Substitutional Na solute on the Zn site at a coherent (111) twin boundary in TeZn in F-43m, cubic (ortho-twin, in the -1 charge state) was studied in r2SCAN, where its net atomic charge of Na from Bader analysis, site nearest the fault plane equals 0.80 e, its d_min(Na–X) at the site nearest the fault plane, X = any neighboring atom equals 2.868 Å, its Bader charge on Na in the bulk-like region far from the fault equals 0.80 e and its nearest-neighbor distance of Na far from the fault equals 2.864 Å.

the loss of SH from SbCl2(SH) to give SbCl2 in the gas phase was studied in PBE0-D3(BJ)//ωB97X-D3(BJ) (remark: not checked against measurements), where its ΔE_diss(0 K) equals 2.59 eV.

the short-circuited Pt/PbTiO3/Pt heterostructure (tetragonal P4mm film, all layers (001)-oriented) (17 cation planes thick, ending in PbO, at -3% biaxial strain, fcc Pt strained to fit the film, abrupt single-domain model, at the interface that the polarization points toward) was studied in r2SCAN+rVV10 (remark: not checked against measurements), where its Pb(film)–Pt(electrode) contacts per unit interface area equals 7.1 per nm², its closest Pb(film)···Pt(electrode) contact equals 2.63 Å and its average Pb(film)–Pt(electrode) bond length equals 2.63 Å.

Within scalar-relativistic ωB97M-V, an isolated pair of neutral Hf and Ta atoms (lowest electronic state found, spin-unrestricted) (remark: unlike r2SCAN's) is found to have an excess of α over β electrons at an interatomic distance of 1.8 Å of 3.